First-principles data

Task: estimate the r2SCAN with HSE06 band edges result for the point defect Nd(Ca) in minrecordite (CaZnC2O6).
Answer: zero phonon line (hole capture at charge -1) 4.93 eV, relaxation energy (hole capture at charge -1) 1.74 eV, mean phonon energy (hole capture at charge -1) 90 meV, classical barrier to nonradiative capture (hole capture at charge -1) 1.46 eV, emission peak if radiative (hole capture at charge -1) 3.19 eV and emission width at 300 K (hole capture at charge -1) 0.96 eV

Q: What does DD-RSH-CAM give for the point defect K(Ba) in Ba3Nb2O18P4 (P-1, No. 2) (2i Wyckoff site with reduced coordinates (0.51, 0.77, 0.41)) (remark: further charges may be stable)?
A: The transition level above valence band (0/-1) is 2.30 eV and the transition level below conduction band (0/-1) is 4.91 eV.

Task: estimate the RPA+ on r2SCAN's orbitals result for migration of the Mn interstitial in gallium phosphide (doubly positive, unpaired electrons: 5).
Answer: migration barrier (in all three dimensions) 0.96 eV

Task: estimate the HSE06 on a learned potential's paths result for Cu migration by the vacancy mechanism in ilmenite-type CuVO3 (R-3) (charge: 1, path: the easiest).
Answer: migration barrier 0.33 eV

Task: estimate the r²SCAN result for sodium cyanide phase III(111) (N termination above Na, from the bulk band edges).
Answer: ionization energy 7.11 eV

Q: What does r²SCAN give for the (10-11) surface of Ba3Au2 (R-3) (ending in BaAu over Ba)?
A: The work function is 2.47 eV.

Task: estimate the r²SCAN result for PZT 50/50 (P4mm, No. 99).
Answer: energy above hull 21 meV/atom, cohesive energy 5.93 eV/atom, density 7.82 g/cm³ and formation energy with spin-orbit coupling -2.559 eV/atom

Q: What does r²SCAN give for a dilute Cu dopant in Zn7Ru9Sb8 (Fm-3m, No. 225) (remark: it replaces Ru)?
A: The heat of solution at saturation is -0.39 eV and the change of volume is -0.5 Å³ per solute atom.

Q: What does r²SCAN give for an electron trapped by its own lattice distortion in beta-silver bismuth selenide (remark: no self-trapped carrier was found)?
A: The trapping energy is 0.00 eV.

Q: What does r²SCAN give for PdTiGe(10-10) (P-62m, No. 189) (a half layer of Pd termination above Ge and, on the other side, a half layer of Pd termination above PdTiGe)?
A: The mean surface energy is 1.87 J/m² and the mean tensile surface stress averaged over directions is 2.4 N/m.

Q: What does r2SCAN with HSE06 band edges give for the point defect Li(Mg) in MgSrGe (Pnma, No. 62) (at the chemical potential limit most favorable to the defect)?
A: The formation energy with Fermi level in mid gap is -0.23 eV.

Task: estimate the r2SCAN+rVV10 with HSE06 band edges result for the point defect Rb(i) in ordered Cs0.4Rb0.6Br (C2/m, No. 12).
Answer: transition level above valence band (+1/0) 4.99 eV and transition level below conduction band (+1/0) 0.21 eV